HSE predicts that B3As2Sb (Imm2) (-1.5% uniaxial strain along [010]) has a calculated minimum vertical band gap of 2.105 eV.
HSE predicts that GaScIn2N4 (C2/m) has a calculated E_g of 1.97 eV.
GGA-PBEsol predicts that tantalum pentoxide (#65) ((100) biaxial strain, ε = +2.4%) has a strain-induced change in total energy of 23.33 meV atom⁻¹ and an average in-plane stress (tensile positive) of 10.88 GPa.
HSE predicts that Cu2InCoSe4 (I-42m) has an average volume per atom of 23.1 Å^3/atom.
WC predicts that CsKLi₂ZrTe₄ (#3) (keeping the CsKLi₂ZrSe₄ lattice) has a calculated E_g of 1.24 eV.
BEEF-vdW gives RhAl₂ (#63) an E_f of -0.75 eV atom⁻¹.
HSE predicts that InAl₂P₃ (#119) has a calculated E_g of 2.26 eV.
GGA-PBEsol predicts that Au₅AgZn (#123) has a single-crystal elastic constant C33 of 144.3 GPa, a single-crystal elastic constant C44 of 44.39 GPa, a Poisson's ratio (Hill) of 0.419, a longitudinal sound velocity v_l (polycrystalline) of 3.276 km/s, a polycrystalline transverse sound velocity of 1.221 km/s and a Debye temperature from elastic constants of 159.5 K.